DFT results

Formula & Space group & System & Functional & Effective mass of electrons [mₑ] \\
\hline
orthorhombic CsNbWO$_{6}$ & Imma & +1.5% biaxial strain in the (100) plane & r2SCAN & 0.80 \\